First-principles data

Crystal  Symmetry  Case  Theory  Result
Ni6In2SnSb  P-6m2, hexagonal  (11-20) surface, 4.1 Å thin film  LDA  density of states within about 0.2 eV of the Fermi energy 0.854 states/eV per atom
ScTiIrNi  F-43m  (110) surface, 4.4 Å film  HISS+SOC  density of states within about 0.2 eV of the Fermi energy 0.690 states/eV per atom
elemental selenium  Pm-3m, cubic  -  LDA  density of states within about 0.2 eV of the Fermi energy 0.476 states/eV per atom; mean Fermi velocity ⟨vF⟩ 16.34 10⁵ m/s
Ba3Au  R-3m  -  HSE06  density of states within about 0.2 eV of the Fermi energy 0.910 states/eV per atom; mean Fermi velocity ⟨vF⟩ 3.170 10⁵ m/s
NiAgCu2Al6  Cm  (010) surface, 8.2 Å film  LDA  density of states within about 0.2 eV of the Fermi energy 0.279 states/eV per atom
Zr6N2O  Pnnm, orthorhombic  (001) surface, 19.5 Å thin film  LDA  density of states within about 0.2 eV of the Fermi energy 0.704 states/eV per atom
Ir2Al8Ge  C2/m, monoclinic  (010) surface, 14.2 Å thin film  r2SCAN+SOC  density of states within about 0.2 eV of the Fermi energy 0.305 states/eV per atom
TiTa2Ge3Si3  C2, monoclinic  (001) surface, 13.3 Å thin film  LDA  density of states within about 0.2 eV of the Fermi energy 0.614 states/eV per atom
Y2Sc2CSb2  I4/mmm, tetragonal  (100) surface, 11.1 Å thin film  HSE06  density of states within about 0.2 eV of the Fermi energy 0.648 states/eV per atom
Nb2Sn  I4/mmm  (001) surface, 9.1 Å film  HSE06  density of states within about 0.2 eV of the Fermi energy 0.698 states/eV per atom
IrCu8  I4/mmm, tetragonal  -  optB86b-vdW  density of states within about 0.2 eV of the Fermi energy 0.453 states/eV per atom
SrTl  Pm-3m, cubic  -  rMS-RPBEl  density of states within about 0.2 eV of the Fermi energy 0.545 states/eV per atom; mean Fermi velocity ⟨vF⟩ 8.449 10⁵ m/s